Simulation summary

[r2SCAN+rVV10] CsCuCl2 (I4/mcm, #140): lowest Γ-point optical vibrational wavenumber = 27 1/cm, maximum phonon frequency ω_max at the Gamma point (no NAC) = 403 1/cm